First-principles data

| Compound | Symmetry | Theory | DOS within ~0.4 eV of E<sub>F</sub> [states/eV per atom] |
|---|---|---|---|
| tetragonal MoPt<sub>3</sub> | I4/mmm | rMS-RPBEl | 0.776 |